Computed values

Hf(HBr)(NH)Br3 adsorbed on Hf/N-terminated HfN(100) by rev-vdW-DF2 (remark: the program warned about an electronic state) => shortest bond from adsorbate Hf to surface N 2.15 Å, shortest bond from adsorbate Hf to surface Hf 3.08 Å, shortest bond from adsorbate Br to surface Hf 2.77 Å, shortest bond from adsorbate N to surface Hf 2.11 Å, longest Hf-Br bond length within the adsorbate 3.01 Å, Br-H bond length within the adsorbate 1.44 Å